## rupture of the silicon–carbon bond of the low-k organosilicate model compound Si(OH)$_3$-CH$_3$ by H$_3$PO$_4$ in an aqueous medium, 3 further explicit waters, etchant at 1 mol/L, dissociative path
ωB97M-V/SMD//B3LYP-D4 results
remark: this method missed its lab check; the change with temperature is unreliable
Gibbs energy barrier at 80 °C (largest rise from the reactants or any minimum reached first): 184.7 kJ/mol
log10 of the Eyring rate per bond in s⁻¹ (80 °C, 1 mol/L of etchant): -14.5
Gibbs energy barrier at 160 °C (largest rise from the reactants or any minimum reached first): 201.4 kJ/mol
log10 of the Eyring rate per bond in s⁻¹ (160 °C, 1 mol/L of etchant): -11.3

## the aqueous cleavage of the In-O bond of In(OH)F(H2O)-OIn(OH)2(H2O) (a cluster model of In2O3) by OH⁻, 3 further explicit waters, etchant at 1 mol/L, hydrolysis
ωB97M-V/SMD//B3LYP-D4 results
remark: this method missed its lab check; the change with temperature is unreliable; the metal has fewer neighbors than in many solids, so may react far more easily than its film; the metal may hold too few waters; ωB97M-V's barriers on metals are below measured ones; forms with a further bridge, which can be much lower, were left out
Gibbs energy barrier at 80 °C (largest rise from the reactants or any minimum reached first): 36.5 kJ/mol
log10 of the Eyring rate per bond in s⁻¹ (80 °C, 1 mol/L of etchant): 7.5

## aqueous cleavage of the B-N bond of B(OH)2-NHB(NH2)2 (a cluster model of boron nitride) by F⁻, 3 further explicit waters, etchant at 1 mol/L, associative path
ωB97M-V/SMD//B3LYP-D4 results
remark: this method missed its lab check; the change with temperature is unreliable
Gibbs energy barrier at 80 °C (largest rise from the reactants or any minimum reached first): 85.4 kJ/mol
log10 of the Eyring rate per bond in s⁻¹ (80 °C, 1 mol/L of etchant): 0.2

## aqueous cleavage of the Si-Si bond of Si(OSiH3)(SiH3)(OH)-SiH3 (a cluster model of silicon with oxygen) by OH⁻, 3 further explicit waters, etchant at 1 mol/L, associative path
ωB97M-V/SMD//B3LYP-D4 results
remark: this method missed its lab check; the change with temperature is unreliable
Gibbs energy barrier at 80 °C (largest rise from the reactants or any minimum reached first): 52.2 kJ/mol
log10 of the Eyring rate per bond in s⁻¹ (80 °C, 1 mol/L of etchant): 5.1

## cleavage of the Si–Si bond in the Si cluster model Si(OH)$_3$-SiH$_3$ by aqueous H$_2$F$_3$⁻, 3 further explicit waters, etchant at 1 mol/L, associative path
ωB97M-V/SMD//B3LYP-D4 results
remark: this method missed its lab check; the change with temperature is unreliable
Gibbs energy barrier at 80 °C (largest rise from the reactants or any minimum reached first): 61.7 kJ/mol
log10 of the Eyring rate per bond in s⁻¹ (80 °C, 1 mol/L of etchant): 3.7

## aqueous-phase Si–N bond cleavage by H2O in the silicon nitride model cluster Si(NHSiH$_3$)(NH$_2$)$_2$-NH$_2$, 3 further explicit waters, in pure water, associative path
ωB97M-V/SMD//B3LYP-D4 results
remark: this method missed its lab check; the change with temperature is unreliable; ωB97M-V's Si-N barriers are far below those from measured etch rates
Gibbs energy barrier at 80 °C (largest rise from the reactants or any minimum reached first): 87.1 kJ/mol
log10 of the Eyring rate per bond in s⁻¹ (80 °C, in pure water): 0.0
Gibbs energy barrier at 160 °C (largest rise from the reactants or any minimum reached first): 100.7 kJ/mol
log10 of the Eyring rate per bond in s⁻¹ (160 °C, in pure water): 0.8

## aqueous cleavage of the Si-Si bond of SiH2(OH)-SiH2CH3 (a cluster model of carbon-doped silicon) by HF, 3 further explicit waters, etchant at 1 mol/L, associative path
ωB97M-V/SMD//B3LYP-D4 results
remark: this method missed its lab check; the change with temperature is unreliable
Gibbs energy barrier at 80 °C (largest rise from the reactants or any minimum reached first): 112.3 kJ/mol
log10 of the Eyring rate per bond in s⁻¹ (80 °C, 1 mol/L of etchant): -3.7

## cleavage of the Sn–O bond by aqueous F⁻ in the Sn(OH)$_3$-OSn(OH)$_3$ cluster model of SnO$_2$, no further explicit waters, etchant at 1 mol/L, a path on which the metal first binds the new group
ωB97M-V/SMD//B3LYP-D4 results
remark: this method missed its lab check; the change with temperature is unreliable; the metal has fewer neighbors than in many solids, so may react far more easily than its film; the metal may hold too few waters; with so few waters the separated reactants lie too high, so the etchant seems too reactive; ωB97M-V's barriers on metals are below measured ones; forms with a further bridge, which can be much lower, were left out
Gibbs energy barrier at 80 °C (largest rise from the reactants or any minimum reached first): 111.7 kJ/mol
log10 of the Eyring rate per bond in s⁻¹ (80 °C, 1 mol/L of etchant): -3.7